Calculated properties

r²SCAN run on Li3Ga(BO3)2 (P-1, #2) finished: C45 = 6.3 GPa, C46 = -1.0 GPa, C56 = -15.2 GPa